Calculated properties

## CuGa₅ [I4/mcm, tetragonal], neutral Ga vacancy (10-fold site), Cu-rich environment, 24 atoms per supercell
MACE-MPA-0 (machine-learned potential) results
energy of formation: 0.13 eV